H_i in a-Ga-Sn-Zn-O (Ga:Sn:Zn = 1:2:4), total charge -1, r(H–Sn) = 1.80 Å, r(H–Zn) = 1.86 Å, r(H···O) = 2.62 Å to the nearest O
functional: DFT (r2SCAN)
remark: a learned potential made the glass; this method's wavenumbers just missed their lab check
largest harmonic wavenumber of the hydrogen vibrations: 1606 cm-1
Bader charge of the hydrogen atom: -0.43 e